Computed values

bare monoclinic-phase HfO₂ (-111) substrate, C atom (bonded to 3 H and Si; one of 3 alike) of intact adsorbed SiMe3(OMe), coverage = 0.76/nm2 / r2SCAN+rVV10 / carbon–hydrogen bond length: 1.09 Å / carbon–silicon bond length: 1.86 Å / height relative to the topmost heavy atom of the surface before adsorption: 3.7 Å
(101) face of alpha-cristobalite SiO₂ carrying 4.9 hydroxyls per square nanometre as single silanols, C atom (in C10H10LaO3; bonded to H and 2 C; C-C 1.38 to 1.49 Å) of the adsorbed product of the step O-La(C5H5)2* + O3 → O-La(C5H5)(C5H5O3)* (earlier: LaCp3 binds at O-H and loses Cp as CpH), coverage = 0.61/nm2 / r2SCAN+rVV10 (remark: the product may have lower forms) / carbon–hydrogen bond length: 1.08 Å / height relative to the topmost heavy atom of the surface before adsorption: 2.0 Å